DFT results

LDA gives HfAgScS4 in Imma, no. 74 (remark: doubtful: it includes the strain energy of another functional's geometry) an energy of formation of -1.51 eV/atom.
rMS-RPBEl gives Nb2ZrCN2 in I4mm, no. 107 (remark: doubtful: it includes the strain energy of another functional's geometry) an energy of formation of -1.03 eV/atom.
r²SCAN gives ZnBa2O2Cl2 in C2/m, no. 12 an energy of formation of -2.55 eV/atom.
PET-OMat-S (machine-learned potential) predicts that NaCsSe in P4_2/mmc, no. 131 has an energy of formation of -0.90 eV/atom.
BLYP gives HfSc2SrO6 in R-3, no. 148 an energy of formation of -3.56 eV/atom.
r²SCAN gives ordered Mg0.5Cd0.5SiAs2 in I-4, no. 82 an energy of formation of -0.32 eV/atom.
GGA-PBEsol predicts that ThCdK2Te4 in P2/m, no. 10 has an energy of formation of -0.94 eV/atom.
In the lab, GeSe2 (phase not stated) shows a formation enthalpy of -93.2 kJ/mol, or -0.322 eV/atom (single crystal, 298.15 K, mean of two discrepant calorimetric methods, uncertainty 12 kJ/mol, fluorine combustion). MACE-MPA-0 (machine-learned potential) gives GeSe2 in Pbcn (remark: doubtful: it relaxed to a cell whose proportions differ from the given one's by over 8%) an energy of formation of -0.08 eV/atom.
PET-MAD-S 1.6 (machine-learned potential) predicts that GaAl5N4P2 in P3m1 has an energy of formation of -0.97 eV/atom.
r²SCAN predicts that Ag2Ni2AsP in P4mm has an energy of formation of -0.09 eV/atom.
LAK gives BeCd2SSe2 in P3m1 (remark: doubtful: it includes the strain energy of another functional's geometry) an energy of formation of -0.44 eV/atom.
TM gives Li2BeBr4 in I-42m, no. 121 an energy of formation of -1.48 eV/atom.
RPA@r2SCAN gives KIrS2 in P-3m1 an energy of formation of -0.89 eV/atom.
optB88-vdW predicts that SnAlTi6 in P4/mmm, no. 123 has an energy of formation of -0.27 eV/atom.
r2SCAN+SOC predicts that Cd3ZnBa in I4mm, no. 107 has an energy of formation of -0.27 eV/atom.
r2SCAN+D4 gives ZnCd2SeSTe in C2, no. 5 an energy of formation of -0.71 eV/atom.
PET-OMat-S (machine-learned potential) predicts that Mo4GeSn3 in P-43m has an energy of formation of 1.49 eV/atom.
HSE gives Pd5Ga in P-62m (remark: doubtful: it includes the strain energy of another functional's geometry) an energy of formation of -0.43 eV/atom.
r²SCAN predicts that In3Fe2 in P-3m1, no. 164 has an energy of formation of 0.12 eV/atom.
LDA predicts that P3O4Br in P4/mmm has an energy of formation of -0.94 eV/atom.
r2SCAN+D3(BJ) predicts that HgGa4P4Se in R3m has an energy of formation of -0.44 eV/atom.
r²SCAN predicts that ScAgZnAl in F-43m has an energy of formation of -0.35 eV/atom.
r2SCAN+rVV10 gives WMoSSe3 in Pmn21 an energy of formation of -0.77 eV/atom.
TPSS gives Co2LaSrN2 in P-4m2, no. 115 (remark: doubtful: it includes the strain energy of another functional's geometry) an energy of formation of -0.60 eV/atom.